DFT results

At the rev-vdW-DF2 level, monoclinic CaY₂Br₆ in C2/m shows a formation enthalpy of -1.8 eV per atom. At the HSE06 level, rhombohedral K₃BiF₆ in R3 shows a formation enthalpy of -2.7 eV per atom. According to r2SCAN+rVV10, trigonal BaAg₂S₂ in P-3m1 has a formation enthalpy of -1.1 eV per atom. At the r2SCAN level, triclinic NaVWO₆ in P-1 shows a formation enthalpy of -2.4 eV per atom.